Simulation summary

| formula | space group | system | theory | strain averaged over the two transverse directions [%] |
|---|---|---|---|---|
| In6N5As | P31m | -0.8% uniaxial strain along [11-20] | DFT (r2SCAN) | 0.252 |